Calculated properties

- CSi3 (R3m), (11-20)-oriented surface, film 3.4 angstroms in thickness: PBE average nearest-neighbor distance ⟨d_NN⟩ 1.919 angstrom, height difference between the highest and lowest nuclei in the film 2.746 angstrom, shortest interatomic contact 1.776 angstrom